First-principles data

| Compound | Symmetry | Functional | Result |
|---|---|---|---|
| Co4PdPt5 | P4/mmm, no. 123 | r2SCAN | m(Pd) 0.21 μB |
| Au12CrZn3 | P4/mmm, no. 123 | r2SCAN | m(Cr) 3.89 μB |
| Br6InPuSr | P-31c, no. 163 | r2SCAN+rVV10 | m(Pu) 4.81 μB |
| Mg2MnReN4 | I-42m | r2SCAN | m(Mn) 3.65 μB; m(Re) -0.20 μB |